First-principles data

According to DFT (r2SCAN), a (100) slab of RbBi4Se7 (rubidium bismuth selenide) [No. 12] (remark: may be polar) has a surface energy γ of 0.33 J/m².
At the RPBE level, a (10-10) slab of Hf-Zr-Mn compound HfZr2Mn9 [No. 156] shows a DFT-RPBE adsorption energy E_ad of molecularly adsorbed N2 of -1.72 eV.
At the r2SCAN+rVV10 level, the Ba-Zn compound BaZn3 [No. 59] shows a density of 5.80 g/cm3, a formation energy with respect to competing phases of 28 meV/atom, a cohesion energy of 2.03 eV atom⁻¹ and a total density of states (TDOS) at E_F of 0.58 per eV per atom.
According to DFT (r2SCAN), ZrCuP2 (zirconium copper phosphide) [No. 129] has a mean atomic volume of 15.1 A^3/atom.
At the DFT (r2SCAN) level, the Tm-Pt compound TmPt8 [No. 139] shows a heat of formation of -0.51 eV atom⁻¹.
At the r2SCAN, harmonic level, TiTaN [P4/nmm] shows a r2SCAN frequency of the lowest optical mode at Γ (negative values denote imaginary frequencies) of 98 1/cm, an ω_max(Γ) (r2SCAN, no LO-TO splitting) of 597 1/cm, an ω_min at cell-doubling q-points (r2SCAN, negative if imaginary) of 56 1/cm, a frequency of the leading phonon instability in r²SCAN (negative, 0 if no mode is unstable) of 0 1/cm, a maximum phonon wavenumber at the r2SCAN level of 635 1/cm and a r²SCAN mean phonon frequency of 326 1/cm.
At the hybrid DFT (HSE06) level, Cd2P2O7 [P-1] shows a calculated smallest direct band-gap energy E_g,dir of 5.18 eV.
At the r2SCAN+rVV10 level, TlTaSe3 (thallium tantalum selenide) [No. 62] shows a density of 8.05 g/cm3, a formation energy with respect to competing phases of -12 meV/atom and a cohesion energy of 4.52 eV atom⁻¹.
At the r2SCAN+rVV10 level, Sr2F5 (strontium fluoride) [No. 72] shows a bulk elastic modulus of 79 GPa.
According to r2SCAN+rVV10, quasi-harmonic to first order, As3Bi4Se [No. 6] has a mean linear thermal expansion coefficient at 300 K from r2SCAN of 16.7 10⁻⁶/K, a linear thermal expansivity α averaged from 300 K to 1000 K using the r2SCAN meta-GGA of 16.9 10⁻⁶/K, a r2SCAN Grüneisen parameter γ at 300 K of 1.48 and a constant-volume thermal pressure coefficient at 300 K from the r2SCAN functional of 2.18 MPa/K.
According to r2SCAN+rVV10 with independent particles and HSE06's gap, at long wavelengths, Ba4TiAs4 (barium titanium arsenide) [No. 218] (gap: HSE06, wavelength: 589, thickness: 500) has an independent-particle refractive index in the long-wavelength limit of 2.92 and a zero-frequency birefringence at the independent-particle level of 0.000.
According to the Bethe-Salpeter equation (on r2SCAN's bands), ceria (CeO2) [Fm-3m] (gap: HSE06) has a BSE binding energy of the lowest singlet exciton of 0.450 eV, an energy of the first bright exciton relative to the lowest singlet exciton of 77 meV, an energy difference ΔE between the first non-dark singlet state and the lowest singlet state of 77 meV, a total oscillator strength f_tot of the first bright exciton of 1.52 per nm³, an oscillator strength f of the lowest-energy bright exciton, maximized over light polarization of 1.5 per nm³ and an exciton singlet–triplet splitting of 18.5 meV.